Computed values

| Compound | Symmetry | Functional | E$_f$ [eV/atom] |
|---|---|---|---|
| tetragonal NaZn$_2$AlO$_4$ | I$\bar{4}$ | HSE06 | -2.04 |